First-principles data

Task: estimate the DD-RSH-CAM result for Pd_{i} in B20 ruthenium monosilicide.
Answer: Pd–Si nearest-neighbour bond length for charge 0 2.13 Å and Pd–Si nearest-neighbour bond length for charge -1 2.14 Å